Simulation summary

We ran DFT (PBEsol) on PtAg3 [Pm-3m, no. 221] (+2.25% biaxial strain in the (001) plane, other dimensions held) and found that its near-Fermi-level density of states (DOS, window half-width ≈ 0.2 eV) is 0.332 states/eV per atom, its ⟨vF⟩ is 8.559 10⁵ m/s, its strain energy is 14.95 meV per atom and its mean in-plane normal stress in the tension-positive convention is 6.292 GPa.

When Bi4O3S3 [P2/m, no. 10] is calculated with SCAN (remark: doubtful: it includes the strain energy of another functional's geometry), the enthalpy of formation is -0.52 eV atom⁻¹.

When FeNiP2Cl2 [Pm, no. 6] (at 6 GPa) is calculated with DFT (r2SCAN), the atomic volume is 15.2 A^3/atom.

We ran DFT (r2SCAN) on HfZrTi2O8 [Cmm2] and found that its atomic volume is 11.5 A^3/atom.